Formula & Symmetry & Method & Volume per atom [Å^3/atom] \\
\hline
YScN2 (yttrium scandium nitride) & R-3m, No. 166 & LDA & 12.4 \\